Computed values

| compound | method | remark | dissociation energy at 0 K [eV] |
|---|---|---|---|
| the gas-phase dissociation PCl3 → PCl2 + Cl | CCSD(T)//ωB97X-D3(BJ) | not checked against measurements | 3.22 |